Calculated properties

crystal	method	remark	result
Ni substituting for one W atom at a depth of 5.1 Å in Si-terminated tetragonal WSi2(112)	r²SCAN+rVV10 on rescaled rev-vdW-DF2 geometries	the same calculation in rev-vdW-DF2 missed its lab check on pure metals	substitution energy relative to bulk W and ferromagnetic bulk Ni 1.58 eV
Rh substituting for one Mo atom at a depth of 1.1 Å in Si-terminated tetragonal MoSi2(112)	RPBE on rescaled rev-vdW-DF2 geometries	the same calculation in rev-vdW-DF2 missed its lab check on pure metals	Rh_Mo defect formation energy with chemical potentials from solid Rh and solid Mo -0.24 eV; E_seg (vs. equivalent site 5.0 Å deep, negative when this site is preferred) -0.69 eV